Q: What does DFT-HSE06 give for a (001) slab of double perovskite Ca2MgWO6 (top layer 2 O, then MgW, from the bulk band edges)?
A: The EA is 2.8 eV.